Simulation summary

MnFe14Zn (space group Cmmm) / r²SCAN / ΔHf 0.04 eV/atom
NaLi3U2Se6 (space group C2/m) / r²SCAN / ΔHf -1.50 eV/atom
CsC6 (space group P63/mmc) / r²SCAN / ΔHf -0.07 eV/atom
Bi2ErK3S6 (space group C2/m) / r2SCAN+rVV10 / ΔHf -1.37 eV/atom
Cu3NbO12Ti3 (space group R-3) / r²SCAN / ΔHf -2.30 eV/atom
Cs2GeLi2S4 (space group P-1) / r2SCAN+rVV10 / ΔHf -1.29 eV/atom
KTl2Sn2Br7 (space group Imm2) / r2SCAN+rVV10 / ΔHf -1.00 eV/atom
S2SeTl6 (space group C2/m) / r2SCAN+rVV10 / ΔHf -0.41 eV/atom
Cs2NaHgCl5 (space group Cmc21) / r2SCAN+rVV10 / ΔHf -1.77 eV/atom
F8K3Rb4 (space group C2/m) / r²SCAN / ΔHf -2.65 eV/atom
Y4Te3Se (space group Cmmm) / r2SCAN+rVV10 / ΔHf -1.67 eV/atom
AlFe2Pd6 (space group Fmmm) / r²SCAN / ΔHf -0.36 eV/atom
Y2Pt6Ga (space group C2/m) / r²SCAN / ΔHf -1.06 eV/atom
Ag3Sc5 (space group P63/mcm) / r²SCAN / ΔHf -0.14 eV/atom
La3Se6Y2 (space group R-3m) / r2SCAN+rVV10 / ΔHf -2.18 eV/atom
YMg3Cu2 (space group P63/mmc) / r²SCAN / ΔHf -0.09 eV/atom